L12 Mn$_3$Rh by PBE → maximum local magnetic moment 2.79 μ_B, saturation magnetization 0.40 T, magnitude of the spin polarization at the Fermi level 32 %, ferromagnetic stabilization energy relative to the lowest competing magnetic order -225 meV per magnetic atom [experiment: ordered moment 3.5 μB (for Mn, triangular structure, neutron diffraction)]
Ca4CoO5 [R-3m] by r2SCAN → calculated electronic band gap 1.3 eV
cubic Cu$_2$S [Pn$\bar{3}$m] by r2SCAN → formation enthalpy -0.1 eV per atom [experiment: Cu2S (phase not stated): formation enthalpy -79.5 kJ/mol]
PbFe2O4 [R-3] by r²SCAN+U → volume 18 Å^3/atom
orthorhombic URe$_2$SiC [Cmcm] by r2SCAN → maximum local magnetic moment 2.06 μ_B, saturation magnetization 0.00 T, magnitude of the spin polarization at the Fermi level 0.0 %
TcY2S4 [Cmc2_1] by r²SCAN+rVV10 → formation enthalpy -1.7 eV per atom
La2Al2I [P63/mmc] by PBE → energy above the lowest-energy combination of other phases -35 meV per atom, atomisation energy per atom 4.13 eV per atom, total density of states (TDOS) at E$_F$ 0.41 per eV per atom
Th2Zn17-type Y$_2$Co$_{17}$ by r2SCAN → D$_{calc}$ 8.21 g/cm^3, energy above the lowest-energy combination of other phases -15 meV per atom, atomisation energy per atom 4.73 eV per atom, total density of states (TDOS) at E$_F$ 0.89 per eV per atom [experiment: Y2Co17 (Th2Ni17 type, P63/mmc): density 8.003 g/cm³ (X-ray density)]
Li2NdTe2 [P-3m1] by r2SCAN → volume 27 Å^3/atom
rhombohedral CoSiF$_6$ [R$\bar{3}$] by PBEsol+U+V (U and V by linear response) → largest atomic magnetic moment from PBEsol+U+V 2.66 μ_B
tetragonal K$_3$RuO$_4$ [I$\bar{4}$2m] by a test of r²SCAN's magnetic order (no splitting calculated) → mean AM spin splitting at the HSE06 level 0.000 eV
monoclinic TaSbO$_4$ [C2/c] by r²SCAN+D4 → D$_{calc}$ 7.51 g/cm^3, energy above the lowest-energy combination of other phases 7 meV per atom [experiment: TaSbO4 (stibiotantalite, Pna21): density 7.53 g/cm³ (calculated from X-ray cell)]
NiTiF6 [R-3] by r²SCAN+U → D$_{calc}$ 3.63 g/cm^3, energy above the lowest-energy combination of other phases -46 meV per atom
tetragonal CsMnFeF$_6$ [P4$_1$] by r2SCAN → volume 16 Å^3/atom
hexagonal TiP [P6$_3$/mmc], spin polarization neglected by r2SCAN → volume 15 Å^3/atom
tetragonal ZrTiAs [I4/mmm] by r2SCAN → calculated electronic band gap 0.0 eV